Computed values

layered hexagonal (held flat) Al0.75Sc0.25N with Si on 8.33% of the cation sites and C on 8.33% of the anion sites, stress-free, one quasi-random Al32Sc12Si4C4N44 cell by HSE06 on r2SCAN+rVV10 geometries (remark: this method missed its lab check) -> computed VBM–CBM gap (counting any defect levels) 2.5 eV
α-PbO$_{2}$-phase TiO$_{2}$ with 1 Dy on the Ti sublattice and 1 F on the O sublattice per 16-f.u. supercell, minimum-energy configuration among those examined, symmetry P1, at zero applied stress by HSE06 on r2SCAN+rVV10 geometries (remark: not checked against measurements; the α-PbO2-type cell's phonons weren't tested; 4f levels left out) -> computed VBM–CBM gap 4.3 eV
tantalum- and nitrogen-doped tetragonal Hf$_{0.5}$Zr$_{0.5}$O$_{2}$ (space group P42/nmc) with Ta on 12.5% of the cation sites and N on 6.25% of the anion sites, zero external stress, random alloy modelled by one Hf$_{14}$Zr$_{14}$Ta$_{4}$O$_{60}$N$_{4}$ SQS by hybrid DFT (HSE06) (remark: not checked against measurements; the tetragonal cell is distorted, and is tetragonal only on average) -> computed VBM–CBM gap (counting any defect levels) 4.8 eV
Sr-substituted polar orthorhombic HfO$_{2}$ with Sr on 6.25% of cation sites and 3.12% of the O sites vacant to compensate it, (111) film biaxially strained by -2%, one Hf$_{30}$Sr$_{2}$O$_{62}$ SQS, P reversal in 32 f.u., lowest path found, path unconstrained by HSE06 on r2SCAN+rVV10 geometries -> computed VBM–CBM gap (at the transition state) 5.6 eV